tetragonal SrTiO$_3$, V$_{\mathrm{Ti}}$ center, charge -1, spin 1/2, about C1 symmetry, nucleus: Sr with 12 O at 2.50 to 2.94 Å, 2.5 Å from the atom with the most spin | hybrid DFT (HSE06) (remark: this charge is never the stable one; the state is in doubt; some of the distortion may be the host's own; the isotropic part lacks core polarization) | isotropic hyperfine interaction constant A$_{iso}$ for ⁸⁷Sr: 1.01 MHz | b(⁸⁷Sr) (hyperfine convention A∥ = a + 2b): -0.39 MHz